Simulation summary

C$_{6}$H$_{6}$/Pt(111) adsorption system
functional: rev-vdW-DF2
shortest bond from adsorbate C to surface Pt: 2.16 Å
longest C-C bond length within the adsorbate: 1.47 Å